Calculated properties

crystal; case; theory; remark; result
the reaction IrCl(CO)3* + AlH2* → Ir(CO)3* + AlH2Cl* on Ir(111); -; harmonic transition-state theory on RPBE//rev-vdW-DF2; a bond is so stretched that an adsorbate may be little more than its pieces; "log10 of the forward rate coefficient in s⁻¹ per surface site at 200 °C, for unit coverages of the reactants 9.0; log10 of the forward rate coefficient in s⁻¹ per surface site at 300 °C, for unit coverages of the reactants 9.6; log10 of the forward rate coefficient in s⁻¹ per surface site at 400 °C, for unit coverages of the reactants 10.1; 300 °C reverse rate constant per site at unit coverages, log10(k/s⁻¹) -6.5"
bond-breaking step that turns adsorbed Ti(NH3)I4 into adsorbed Ti(NH2)I4 plus hydrogen adatom on N/Ti-terminated TiN(100); -; harmonic transition-state theory on r²SCAN+rVV10//rev-vdW-DF2; the same calculation in rev-vdW-DF2 missed its lab check on barriers; "log10(kf/s⁻¹) at 200 °C -5.0; log10(kf/s⁻¹) at 300 °C -2.1; log10(kf/s⁻¹) at 400 °C 0.0; 300 °C reverse rate constant per site at unit coverages, log10(k/s⁻¹) 4.1"
conversion of Al(CH3CH(CH2)CH3)2 and TiCl4 into Al(CH3CH(CH2)CH3)2Cl and TiCl3 (all adsorbed) on the aluminum-terminated (110) face of Al3Ti; -; harmonic transition-state theory on RPBE//rev-vdW-DF2; further bonds break past the saddle; "log10 of the forward rate coefficient in s⁻¹ per surface site at 200 °C, for unit coverages of the reactants 3.4; log10 of the forward rate coefficient in s⁻¹ per surface site at 300 °C, for unit coverages of the reactants 5.0; log10 of the forward rate coefficient in s⁻¹ per surface site at 400 °C, for unit coverages of the reactants 6.1; 300 °C reverse rate constant per site at unit coverages, log10(k/s⁻¹) 8.5"
decomposition of adsorbed CHC to adsorbed CH and adsorbed atomic carbon on the Ru(10-15) surface; -; harmonic transition-state theory on optB88-vdW//rev-vdW-DF2; the same calculation in rev-vdW-DF2 missed its lab check on barriers; "log10(kf/s⁻¹) at 200 °C -0.9; log10(kf/s⁻¹) at 300 °C 1.5; log10(kf/s⁻¹) at 400 °C 3.2; 300 °C reverse rate constant per site at unit coverages, log10(k/s⁻¹) 3.3"
the reaction CH3C(CH2)CH2* → tmm* + H* on Si-terminated tetragonal MoSi2(112); tmm: trimethylenemethane; harmonic transition-state theory on r²SCAN+rVV10//rev-vdW-DF2; the same calculation in rev-vdW-DF2 missed its lab check on barriers; "log10(kf/s⁻¹) at 200 °C 4.0; log10(kf/s⁻¹) at 300 °C 5.6; log10(kf/s⁻¹) at 400 °C 6.7; 300 °C reverse rate constant per site at unit coverages, log10(k/s⁻¹) 2.2"
reaction NH3* + F* → NH2* + HF* on the Rh(211) surface; -; harmonic transition-state theory on RPBE//rev-vdW-DF2; a lower minimum lies just before the saddle; "log10 of the forward rate coefficient in s⁻¹ per surface site at 200 °C, for unit coverages of the reactants 5.8; log10 of the forward rate coefficient in s⁻¹ per surface site at 300 °C, for unit coverages of the reactants 6.8; log10 of the forward rate coefficient in s⁻¹ per surface site at 400 °C, for unit coverages of the reactants 7.6"
the reaction cyclo[CH2CH2CH2CHCH]* → cyclo[CH2CH2CHCHCH]* + H* on Mo(110); -; harmonic transition-state theory on r²SCAN+rVV10//rev-vdW-DF2; the same calculation in rev-vdW-DF2 missed its lab check on barriers; "log10(kf/s⁻¹) at 200 °C 10.8; log10(kf/s⁻¹) at 300 °C 11.2; log10(kf/s⁻¹) at 400 °C 11.4; 300 °C reverse rate constant per site at unit coverages, log10(k/s⁻¹) 6.9; reactive sticking coefficient at 300 °C (log10) 0.0"
the reaction CH2C(CH2)NCCH2* → CH2C(CH2)N* + CH2C* on Al-terminated θ-CuAl2(001); -; harmonic transition-state theory on rev-vdW-DF2; "this method missed its lab check on barriers; the surface itself rearranges"; "log10(kf/s⁻¹) at 200 °C 1.9; log10(kf/s⁻¹) at 300 °C 3.8; log10(kf/s⁻¹) at 400 °C 5.2; 300 °C reverse rate constant per site at unit coverages, log10(k/s⁻¹) -2.1"
C2H6* → 2 CH3* on Co/Si-terminated CoSi(100); -; harmonic transition-state theory on rev-vdW-DF2; this method missed its lab check on barriers; "log10(kf/s⁻¹) at 200 °C -10.6; log10(kf/s⁻¹) at 300 °C -6.6; log10(kf/s⁻¹) at 400 °C -3.8; 300 °C reverse rate constant per site at unit coverages, log10(k/s⁻¹) -6.1; reactive sticking coefficient at 300 °C (log10) -18.3"
cyclo[CCCH2CHCHCHCHCH]* → cyclo[CCCH2CCHCHCHCH]* + H* on Al/Ir-terminated IrAl(110); -; harmonic transition-state theory on optB88-vdW//rev-vdW-DF2; the same calculation in rev-vdW-DF2 missed its lab check on barriers; "log10(kf/s⁻¹) at 200 °C -1.6; log10(kf/s⁻¹) at 300 °C 1.0; log10(kf/s⁻¹) at 400 °C 2.8; 300 °C reverse rate constant per site at unit coverages, log10(k/s⁻¹) 5.9"
Si3H8(a) → SiH3SiH2(a) + SiH3(a) at the Si-terminated WSi2(112) surface, tetragonal polymorph; -; harmonic transition-state theory on r²SCAN+rVV10//rev-vdW-DF2; the same calculation in rev-vdW-DF2 missed its lab check on barriers; "log10(kf/s⁻¹) at 200 °C 7.5; log10(kf/s⁻¹) at 300 °C 8.3; log10(kf/s⁻¹) at 400 °C 8.9; 300 °C reverse rate constant per site at unit coverages, log10(k/s⁻¹) -5.4; reactive sticking coefficient at 300 °C (log10) -3.9"
bond-breaking step that turns adsorbed CNH into adsorbed CN plus hydrogen adatom on Al/Sc-terminated Al3Sc(111); -; harmonic transition-state theory on RPBE//rev-vdW-DF2; -; "log10(kf/s⁻¹) at 200 °C 8.1; log10(kf/s⁻¹) at 300 °C 9.2; log10(kf/s⁻¹) at 400 °C 9.9"
MoOI4* → MoOI3* + I* on the Si-terminated Mo3Si(110) surface; -; harmonic transition-state theory on rev-vdW-DF2; this method missed its lab check on barriers; "log10(kf/s⁻¹) at 200 °C 11.0; log10(kf/s⁻¹) at 300 °C 11.2; log10(kf/s⁻¹) at 400 °C 11.4; 300 °C reverse rate constant per site at unit coverages, log10(k/s⁻¹) 0.9; reactive sticking coefficient at 300 °C (log10) 0.0"
the reaction AlH2Cl* → AlH2* + Cl* on Al-terminated Al3Ta(110); -; harmonic transition-state theory on r²SCAN+rVV10//rev-vdW-DF2; the same calculation in rev-vdW-DF2 missed its lab check on barriers; "log10(kf/s⁻¹) at 200 °C 6.3; log10(kf/s⁻¹) at 300 °C 7.4; log10(kf/s⁻¹) at 400 °C 8.3; 300 °C reverse rate constant per site at unit coverages, log10(k/s⁻¹) 12.5; reactive sticking coefficient at 300 °C (log10) 0.0"
MoO(NH3)Cl2* decomposition to MoO(NH3)Cl* + Cl* over Mo/N-terminated β-Mo2N(001); -; harmonic transition-state theory on rev-vdW-DF2; this method missed its lab check on barriers; "log10(kf/s⁻¹) at 200 °C 12.6; log10(kf/s⁻¹) at 300 °C 12.6; log10(kf/s⁻¹) at 400 °C 12.6; 300 °C reverse rate constant per site at unit coverages, log10(k/s⁻¹) 9.2"
the reaction AlClF2* → AlClF* + F* on Al/Ni-terminated NiAl(110); -; harmonic transition-state theory on rev-vdW-DF2; this method missed its lab check on barriers; "log10(kf/s⁻¹) at 200 °C 5.2; log10(kf/s⁻¹) at 300 °C 6.6; log10(kf/s⁻¹) at 400 °C 7.6; 300 °C reverse rate constant per site at unit coverages, log10(k/s⁻¹) 11.5; reactive sticking coefficient at 300 °C (log10) 0.0"
reaction HiPr-amd* → iPr-amd* + H* on Si-terminated NiSi2(111); HiPr-amd: N,N'-diisopropylacetamidine, iPr-amd: N,N'-diisopropylacetamidinate; harmonic transition-state theory on r²SCAN+rVV10//rev-vdW-DF2; the same calculation in rev-vdW-DF2 missed its lab check on barriers; "log10(kf/s⁻¹) at 200 °C 6.4; log10(kf/s⁻¹) at 300 °C 7.6; log10(kf/s⁻¹) at 400 °C 8.4; 300 °C reverse rate constant per site at unit coverages, log10(k/s⁻¹) 4.5; reactive sticking coefficient at 300 °C (log10) 0.0"
bond-breaking step that turns adsorbed CH3N(CH2)CH3 into adsorbed CH3N(CH)CH3 plus hydrogen adatom on Al/Co-terminated CoAl(110); -; harmonic transition-state theory on RPBE//rev-vdW-DF2; -; "log10(kf/s⁻¹) at 200 °C 11.4; log10(kf/s⁻¹) at 300 °C 11.7; log10(kf/s⁻¹) at 400 °C 12.0; 300 °C reverse rate constant per site at unit coverages, log10(k/s⁻¹) 7.7"
dissociation of cyclo[C(CH3)(SiCl3)CHCHCHCH]* into cyclo[C(CH3)(SiCl2)CHCHCHCH]* and Cl* on the Si-terminated PtSi(011) surface (axes b < a < c); -; harmonic transition-state theory on r²SCAN+rVV10//rev-vdW-DF2; the same calculation in rev-vdW-DF2 missed its lab check on barriers; "log10(kf/s⁻¹) at 200 °C -1.0; log10(kf/s⁻¹) at 300 °C 1.6; log10(kf/s⁻¹) at 400 °C 3.4; 300 °C reverse rate constant per site at unit coverages, log10(k/s⁻¹) -11.4; reactive sticking coefficient at 300 °C (log10) 0.0"
bond-breaking step that turns adsorbed Al(CH2CHCH2)Cl2 into adsorbed Al(CH2CHCH2)Cl plus chlorine adatom on Al/Rh-terminated RhAl(110); -; harmonic transition-state theory on rev-vdW-DF2; this method missed its lab check on barriers; "log10(kf/s⁻¹) at 200 °C 11.3; log10(kf/s⁻¹) at 300 °C 11.7; log10(kf/s⁻¹) at 400 °C 11.9; 300 °C reverse rate constant per site at unit coverages, log10(k/s⁻¹) 10.4; reactive sticking coefficient at 300 °C (log10) 0.0"
breakdown of CNH already adsorbed on Si-terminated TaSi2(10-12) into NH* and adsorbed C; -; harmonic transition-state theory on RPBE//rev-vdW-DF2; the barrier may be far too high, as the path may not begin at the reactant's lowest pose; "log10(kf/s⁻¹) at 200 °C 1.4; log10(kf/s⁻¹) at 300 °C 3.5; log10(kf/s⁻¹) at 400 °C 5.0"
decomposition of surface-bound CH3CH(CH3)NCHCNC(CH3)CH3 to surface-bound CH3CH(CH3)NCHCNC(CH2)CH3 and hydrogen adatom on Ni(111); -; harmonic transition-state theory on RPBE//rev-vdW-DF2; -; "log10(kf/s⁻¹) at 200 °C 0.4; log10(kf/s⁻¹) at 300 °C 2.4; log10(kf/s⁻¹) at 400 °C 3.9; 300 °C reverse rate constant per site at unit coverages, log10(k/s⁻¹) 7.5"
reaction CH3CCH2(a) → CH3CCH(a) + H(a) on Al-terminated γ-TiAl(110); -; harmonic transition-state theory on RPBE//rev-vdW-DF2; -; "log10(kf/s⁻¹) at 200 °C 10.9; log10(kf/s⁻¹) at 300 °C 11.3; log10(kf/s⁻¹) at 400 °C 11.6; 300 °C reverse rate constant per site at unit coverages, log10(k/s⁻¹) 4.3"